Simulation summary

crystal  symmetry  system  functional  remark  on-site spring constant k_min of gold in the most compliant direction [eV/Å²]  on-site force constant of Au along the intermediate principal axis [eV/Å²]  maximum principal value of the onsite force-constant tensor Φ_ii of the gold atom [eV/Å²]
4H-SiC  P63mc, #186  Au_Si defect, 4H polytype, hexagonal silicon site, q = -1, 2 unpaired spins  DFT-HSE06  its small supercell probably lowers the symmetry; from a small supercell, whose images affect the defect strongly; the force constants are rough  12.1  12.2  13.8
gallium nitride (GaN)  -  Au_Ga defect, net charge: +1, number of unpaired electrons: 3  DFT-r2SCAN  -  8.4  8.4  9.3
α-Al2O3  R-3c, #167  Au_Al defect, defect charge -2, Au relaxes away from the ideal site  DFT-r2SCAN  -  6.7  16.9  16.9
β-Si3N4  P63/m  Au on Si's site, charge -3, Au relaxed off the site  DFT-r2SCAN  -  5.5  13.9  31.4